Calculated properties

WC run on Mo1 Te2, As substitutional on Te (AsTe) in a sheet, with 7.14% arsenic (remark: doubtful) finished: E_vac − E_F = 4.99 eV